compound & symmetry & system & functional & remark & result \\
\hline
monoclinic indium gallium zinc oxide (InGaZnO4) & P2/m, no. 10 & O-H pair (O_{i}–H_{i}), ordered cation arrangement, net magnetization 0 μB (q = +1), 1 μB (q = 0), local-minimum rather than ground-state structure for q = +1 & HISS & one charge is never the lowest (negative U) & offset ΔQ of the potential energy curve minima for charge states +1 and 0 9.52 amu^½ Å; maximum displacement of any atom between the q = +1 and q = 0 geometries 1.30 Å \\
wurtzite GaN & P63mc & Au on Ga's site, net spin 2 μB at charge 0 and 1 μB at charge -1 & HISS & - & offset ΔQ of the potential energy curve minima for charge states 0 and -1 2.67 amu^½ Å; maximum displacement of any atom between the q = 0 and q = -1 geometries 0.16 Å \\
diamond cubic Si & Fd-3m & In on Si's site next to a vacancy of Si, net spin 2 μB at charge -1 and 1 μB at charge -2 & HISS & it has rearranged away from the named sites; the spin is unsure & offset ΔQ of the potential energy curve minima for charge states -1 and -2 2.19 amu^½ Å; maximum displacement of any atom between the q = -1 and q = -2 geometries 0.18 Å \\
m-hafnium(IV) oxide & - & P incorporated on the O sublattice, 3-coordinate O site, mean O–Hf bond length 2.08 Å, spin-only moments 1 μB (charge +2) and 0 μB (charge +1), charge +1 in a higher-lying local minimum & HISS & it has rearranged away from the named sites; one charge is never the lowest (negative U) & offset ΔQ of the potential energy curve minima for charge states +2 and +1 2.37 amu^½ Å; maximum displacement of any atom between the q = +2 and q = +1 geometries 0.18 Å \\
β-trisilicon tetranitride & - & Rh incorporated on the Si sublattice, N↑ − N↓ equivalent to 3 μB at q = -2 and 2 μB at q = -3, higher-lying local minimum at q = -3 & HSE06 hybrid DFT & one charge is never the lowest (negative U) & offset ΔQ of the potential energy curve minima for charge states -2 and -3 5.27 amu^½ Å; maximum displacement of any atom between the q = -2 and q = -3 geometries 0.57 Å \\
4H-carborundum & - & interstitial Au, N↑ − N↓ equivalent to 1 μB at q = 0 and 0 μB at q = -1, higher-lying local minimum at q = 0 & HSE06 hybrid DFT & one charge is never the lowest (negative U) & offset ΔQ of the potential energy curve minima for charge states 0 and -1 1.52 amu^½ Å; maximum displacement of any atom between the q = 0 and q = -1 geometries 0.12 Å \\
α-quartz silicon(IV) oxide & - & interstitial Na, total magnetization (μB): 0 for q = +1, 1 for q = 0 & HISS & one charge is never the lowest (negative U) & offset ΔQ of the potential energy curve minima for charge states +1 and 0 7.54 amu^½ Å; maximum displacement of any atom between the q = +1 and q = 0 geometries 0.79 Å \\